Formula  Symmetry  System  Theory  Surface energy [J/m2]
MnCo  P-6m2  (11-20) surface, 4.9 Å film  MEAM (force field)  1.77